[SCAN+rVV10] TaNbPd intermetallic (No. 129), (100) slab, 8.2 Å slab: DOS near EF (about ±0.2 eV) = 0.883 states/eV per atom
[DFT-r2SCAN] strontium calcium tin silicide (Sr3Ca3Sn2Si) (No. 190): ΔE_mix vs. P-62m SrCaSn and P-62m SrCaSi = 5.747 meV/atom
[DFT-r2SCAN] Sc3AlSe4Te2 (No. 5): heat of formation = -1.48 eV/atom
[DFT-HSE06] tungsten molybdenum carbide (W4Mo2C3) (No. 8), neutral v_C (site 1 of 2), 27-atom host supercell: DOS near EF (about ±0.4 eV) = 0.412 states/eV per atom
[DFT-HSE06] copper bismuth selenide (Cu3BiSe4) (No. 121), W_Bi, 1-in-4 replacement: substitutional energy = -0.05 eV
[DFT-HSE06] Ta8Ru intermetallic (No. 139), (110) slab, 13.8 Å slab: DOS near EF (about ±0.2 eV) = 0.710 states/eV per atom
[DFT-r2SCAN] BaAl2O4 (P6322), Cd substituting for Al, 1 in 12: a-axis lattice constant = 5.248 Å, length of lattice vector c = 8.974 Å, mean dopant–neighbour distance over the 4 closest atoms = 2.092 Å, atomic volume change ΔΩ/Ω0 = 2.635 %
[r²SCAN+SOC] La4GeTe3 (No. 65), Se_Te (site 2 of 2), 1-in-12 replacement: DOS near EF (about ±0.4 eV) = 0.447 states/eV per atom
[DFT-r2SCAN] vanadium cobalt nickel silicide (V2CoNiSi2) (No. 166), (11-20) slab, 5.7 Å slab: average nearest-neighbor distance = 2.293 Å, vertical distance between the film's topmost and bottommost nuclei = 4.172 Å, minimum distance between any two atoms = 2.272 Å
[DFT (LDA)] HfTaZr intermetallic (No. 156): theoretical electronic band gap = 0.00 eV
[DFT-HSE06] scandium platinum aluminum silicide (Sc2Pt4AlSi) (No. 38), (010) slab, 7.1 Å slab: DOS near EF (about ±0.2 eV) = 0.325 states/eV per atom
[OFR2] Hf2Ga5 intermetallic (No. 127), (100) slab, 14.0 Å slab: E_vac − EF = 3.94 eV
[HSE06+BSE] cubic perovskite BaZrO3: refractive index at 589 nm including excitonic effects = 2.225
[DFT-r2SCAN] HfTi2SiC4(11-20) surface (No. 156), 8.4 Å slab: surface energy γ = 1.92 J/m^2
[DFT-r2SCAN] Cs2SnCl2At2 (No. 139): average volume per atom = 44.2 Å³ per atom
[DFT-HSE06] cesium lanthanum telluride (CsLaTe2) (No. 194) (remark: doubtful: it includes the strain energy of another functional's geometry): heat of formation = -1.71 eV/atom